Simulation summary

Al_Ta in the TaN(001)/a-SiO2/TaN(001) stack with 4.0 excess O per nm² (2.1 Å from the electrode's outer plane at interface 1, at a site bonded to 5 N + 1 O, 8.0×10¹³ per cm²) was studied in r2SCAN meta-GGA (remark: one site in one model; the defect moves or rebonds away from this site; includes another atom's leaving its site), where its nearest-neighbor distance of the Al atom, to O equals 1.750 Å and its Bader partial charge of Al equals 2.57 e.